CaNi2O5 (Pmmn), (100) surface, 8.9 Å film / N12 (remark: doubtful: the cells may be in different spin or electronic states, so their differences needn't come from the stated change) / net magnetic moment 0.15 μB/atom
tetragonal YSc$_2$GaC (P4/mmm) / optB86b-vdW / computed band gap 0.00 eV
MgCdZn3Te5, (010) film, about 9 Å thick (on the ordered crystal's own axes), with Se for the outermost Te / HSE06 / computed band gap 2.52 eV
orthorhombic Sr$_2$AuAg$_3$Al$_4$ (C222), Sn$_{Al}$ (site 2 of 3), 1 of 12 replaced / optB88-vdW / density of states within about 0.4 eV of the Fermi level 0.451 states/eV per atom
(11$\bar{2}$0) hexagonal Co$_3$Ag surface (P$\bar{6}$m2), 7.7 Å thick film / r2SCAN / density of states within about 0.2 eV of the Fermi level 0.697 states/eV per atom / spin polarisation near the Fermi level -54.68 % / largest spin moment on one atom 2.105 μB
tetragonal cadmium monoxide (I4/m), neutral V$_{Cd}$, 24-atom cell, Cd-rich growth conditions / HSE06 (remark: doubtful: it includes the strain energy of another functional's geometry) / formation energy 5.40 eV
monoclinic Cu$_2$C$_2$N$_2$SeS (Pm) / HSE06 / lattice constant a 5.996 Å / lattice constant b 3.997 Å / lattice constant c 6.934 Å / density 3.140 g/cm³ / mean distance to the nearest neighbour 1.496 Å / mean distance from Se to its nearest neighbour 1.818 Å
Ge2Se3 (R-3m) / r²SCAN+rVV10 / density of states within about 0.4 eV of the Fermi level 0.413 states/eV per atom
TiTaPtAl3 (Amm2), Ir substituting for Pt, 1 in 6 / HSE06 / density of states within about 0.4 eV of the Fermi level 0.359 states/eV per atom
Ga3PAs2 (C2221), neutral As-on-Ga antisite (next to 2 As and 2 P), 24-atom cell, from the pure elements / LDA (remark: doubtful: it includes the strain energy of another functional's geometry) / formation energy 2.18 eV
orthorhombic TiTe$_5$ (Cmcm), freestanding sheet, 1 monolayer / PET-OMat-S (machine-learned potential) (remark: doubtful: it includes the strain energy of another functional's geometry) / formation energy -0.36 eV/atom
GaAlPSb (Cm), (010) surface, 10.2 Å film / r2SCAN / electron affinity 3.88 eV
Na2CS3 (C2/c), Mg substituting for Na, 1 in 12 / r2SCAN / substitution energy 0.46 eV
(1 1 0) tetragonal MnAgAl$_2$ surface (P4/mmm), 9.8 Å thick film / WC (remark: doubtful: it includes the strain energy of another functional's geometry) / surface energy 1.67 J/m2
(0 1 0) monoclinic CaMgF$_4$ surface (C2/c), 10.8 Å thick film / GAM / ionization energy 9.12 eV
tetragonal ScFeAl$_2$ (P4/mmm), neutral V$_{Al}$, 32-atom supercell / r2SCAN (remark: doubtful: it relaxed to a cell whose proportions differ from the given one's by over 8%) / density of states within about 0.4 eV of the Fermi level 0.529 states/eV per atom / spin polarisation near the Fermi level 3.00 % / net spin moment of the cell 22.02 μB / largest spin moment on one atom 2.430 μB
CdI2-type hafnium(IV) selenide, freestanding sheet, 1 monolayer / PBE0@PBE / electron affinity 4.26 eV
PtPd2Au (R-3m) / optB88-vdW / computed band gap 0.00 eV
W3MoO8 (Cm) / r2SCAN / density of states within about 0.4 eV of the Fermi level 0.184 states/eV per atom
ZnTe (P63mc) / HSE06@PBE / computed smallest direct gap 2.108 eV; vs experiment: ZnTe (F-43m): band gap = 2.26 eV (bulk)
Cu3SbSe4 (I-42m), Sc substituting for Sb, 1 in 4 / PBEsol / density of states within about 0.4 eV of the Fermi level 0.468 states/eV per atom
tetragonal MgZr$_5$Zn$_4$ (P4/mmm) / LDA (remark: doubtful: it includes the strain energy of another functional's geometry) / formation energy -0.20 eV/atom
Rb2SnI6 (P21/c) / PBEsol / mean electron effective mass 0.43 m_e
(11$\bar{2}$0) trigonal Ac$_2$S$_2$Te surface (P$\bar{3}$m1), 9.7 Å thick film / TASK / electron affinity 1.08 eV
Sn$_2$Ge$_2$S$_3$Se$_5$, freestanding sheet / HSE06 / computed widest gap near the Fermi level 1.119 eV / computed gap between filled and empty levels 1.119 eV
KSO4 (P-1), P substituting for O (site 4 of 4), 1 in 16 / PBEsol / net spin moment of the cell 1 μB / largest spin moment on one atom 0.197 μB
rhombohedral TiRuO$_3$ (R$\bar{3}$), neutral V$_{Ti}$, 40-atom supercell / r2SCAN / mean outward shift of the defect site's first shell of neighbours 0.151 Å / largest shift of a host atom 0.343 Å
(1 0 0) tetragonal ScAgAs$_2$ surface (P4/nmm), 9.6 Å thick film / r²SCAN+SOC (remark: doubtful: it includes the strain energy of another functional's geometry) / surface energy 1.10 J/m2
(1 0 1) tetragonal Ti$_2$Ni$_2$Al surface (P4/mbm), 9.6 Å thick film / r2SCAN / work function 3.67 eV
Ga2PAs (P21/m), (010) surface, 17.6 Å film / WC / surface energy 0.80 J/m2
rhombohedral Hf$_3$NbN$_4$ (R$\bar{3}$m), Ta$_{Nb}$, 1 of 4 replaced / rev-vdW-DF2 / density of states within about 0.4 eV of the Fermi level 0.321 states/eV per atom
trigonal CaMn$_2$I$_6$ (P$\bar{3}$1m), Se$_{I}$, 1 of 18 replaced / r²SCAN+rVV10 / net spin moment of the cell 29 μB / largest spin moment on one atom 4.637 μB